a bilayer of GaSe-type GaInS2 (S-In-Ga-S from the bottom) on GaSe sliding from AbbA BccB to AbbA CaaC stacking, sites lettered from the bottom, anions in capitals, strained to a common lattice; rev-vdW-DF2 (remark: not checked against measurements; sensitive to the choice of valence shells); interlayer binding energy (in AbbA CaaC stacking): 15.98 meV/Å²; sliding barrier (out of AbbA CaaC stacking): 15.62 meV per unit cell; sliding barrier per area (out of AbbA CaaC stacking): 1.277 meV/Å²; sliding barrier (out of AbbA BccB stacking): 13.90 meV per unit cell; peak interlayer shear stress (out of AbbA CaaC stacking): 291 MPa
HfSSe on HfSe2 with the S plane at the interface (S-Hf-Se upward), sliding from AbC AcB to AbC BaC stacking, stacking notation starts at the bottom, capitals mark anions, common in-plane lattice imposed on the layers; DFT (LDA) (remark: not checked against measurements; rough, as the gap is nearly or fully closed; the LDA lacks long-range dispersion); interlayer binding energy in AbC BaC stacking: 10.89 meV Å⁻²
bilayer of GaSe-type Ga2SeTe (Te-Ga-Ga-Se from the bottom) on SnSe2 sliding from AbC AccA to AbC BaaB stacking, stacking notation starts at the bottom, capitals mark anions, common in-plane lattice imposed on the layers; optB86b-vdW (remark: not checked against measurements; rough, as the gap is nearly or fully closed; sensitive to the choice of valence shells); interlayer binding energy (in AbC AccA stacking): 21.05 meV/Å²; interlayer sliding barrier for sliding away from AbC AccA stacking: 28.50 meV per unit cell; activation energy for interlayer sliding per unit area from AbC AccA stacking: 2.182 meV Å⁻²; sliding barrier height leaving AbC BaaB stacking: 11.92 meV per unit cell; maximum restoring shear stress on sliding out of AbC AccA stacking: 420 MPa
BN monolayer on a polar CuInP2Se6 monolayer, BN on the polar layer's Cu-free face, √7×√7 on 1×1 cells twisted by 19°, polar layer strained to fit with its dipole pointing away from the interface; optB86b-vdW (remark: not checked against measurements; sensitive to the choice of valence shells); interlayer binding energy: 18.24 meV Å⁻²; spacing of the atomic planes bounding the van der Waals gap: 3.440 angstrom
a 5-layer stack of BN in Ab Bc Ca Ab Ba stacking, sites lettered from the bottom, anions in capitals; optB86b-vdW (remark: not checked against measurements; this method probably binds layers somewhat too strongly); areal binding energy per interlayer interface: 25.47 meV Å⁻²
4-layer GaS with AbbA BccB CaaC AccA stacking, site letters run upward through the stack, cations lowercase and anions uppercase; optB86b-vdW (remark: not checked against measurements; this method probably binds layers somewhat too strongly); areal binding energy per interlayer interface: 19.23 meV Å⁻²
ZrSSe over SnS2 (S, Zr and Se planes from the bottom up) under AbC AbC-to-AbC BcA sliding, stacking notation starts at the bottom, capitals mark anions, common in-plane lattice imposed on the layers; DFT (LDA) (remark: not checked against measurements; the LDA lacks long-range dispersion); Eb in AbC AbC stacking: 12.05 meV Å⁻²
6-layer WS2 stacked AbA BcB CaC BcB AbA BcB from bottom to top, site letters run upward through the stack, cations lowercase and anions uppercase; DFT (LDA) (remark: not checked against measurements; the LDA lacks long-range dispersion); areal binding energy per interlayer interface: 12.09 meV Å⁻²